Simulation summary

tetragonal SrNiGe2Si (#107) by DFT-r2SCAN → calculated E_g 0.00 eV
tetragonal PmCuOS (#129) by DFT-r2SCAN (remark: 4f levels left out) → calculated E_g 2.06 eV